Mo growth on the Mo(110) surface by thermal ALD with HMoCp(CO)3/O3/H2 cycles, doses: 10 Pa for 2 s then 100 Pa for 10 s then 100 Pa for 10 s, with 5 s purges by a mean-field microkinetic model on r2SCAN+rVV10//rev-vdW-DF2 (worse than guessing on published processes) (remark: this model missed its lab check; the model has no sink for the precursor's carbon, so any that stays limits growth; saturation is unsure, as dense layers rebuild the surface; self-limited growth, with solid MoO2 favoured) → net growth per cycle (GPC) of Mo at 300 °C 4.3 atoms/nm²